Computed values

Formula; Space group; System; Functional; Wulff-averaged surface energy from slabs optimized by a machine learning interatomic potential without DFT relaxation [J/m2]; Fractional contribution of the dominant facet family to the Wulff surface area, using MLFF-relaxed rather than DFT-relaxed slabs [%]; Equilibrium morphology flatness from MLFF-optimised slabs without DFT re-optimisation; Elongation of the Wulff polyhedron based on surface slabs relaxed by a machine-learned force field instead of DFT; Sphericity Ψ of the Wulff construction from slabs optimized with a machine-learned interatomic potential and not with DFT; Area fraction of {010} facets in the Wulff shape (MLIP-relaxed slabs, no DFT relaxation) [%]
Li3BN2; C2/m; face: (0 1 0); a learned potential, on slabs that it relaxed and DFT didn't; 0.80; 44; 1.13; 1.35; 0.90; 9